{"formula": "Sc5Ir2O12", "sg": "C2/m", "case": "(1 1 -2) surface", "xc": "DFT (r2SCAN)", "*NH3 adsorption energy ΔE from r2SCAN [eV]": -1.87}
{"formula": "CoNiSn3", "sg": "P3m1", "case": "(0001) surface", "xc": "DFT (r2SCAN)", "*NH3 adsorption energy ΔE from r2SCAN [eV]": -0.10}
{"formula": "GdNi7O12", "sg": "Im-3", "case": "(1 1 0) surface", "xc": "DFT (r2SCAN)", "*NH3 adsorption energy ΔE from r2SCAN [eV]": -1.23}
{"formula": "CoRuSbTe3", "sg": "P21", "case": "(0 0 1) surface, slab: large", "xc": "DFT (r2SCAN)", "*NH3 adsorption energy ΔE from r2SCAN [eV]": -1.02}
{"formula": "MgNiIr5CdB2", "sg": "P2/m", "xc": "DFT (r2SCAN)", "remark": "−1.51 eV and −1.24 eV on other faces", "*NH3 adsorption energy ΔE from r2SCAN [eV]": -1.55}
{"formula": "Mg2Co5SiB2", "sg": "P4/mbm", "xc": "DFT (r2SCAN)", "remark": "−1.23 eV on another face", "*NH3 adsorption energy ΔE from r2SCAN [eV]": -1.01}